First-principles data

formula, symmetry, theory, result
V2Cu, I4/mmm, DFT (LDA), volume 12.3 Å³ per atom
cubic spinel zinc indate, -, DFT (r2SCAN), volume 12.7 Å³ per atom
monoclinic niobium tetrabromide(2 0 -3) surface, "C2/m, no. 12", r²SCAN+rVV10, surface energy 0.15 J/m²
tetragonal MnZnCu₂Te₄(1 0 0) surface, "I-42m, no. 121", DFT (r2SCAN), work function 5.26 eV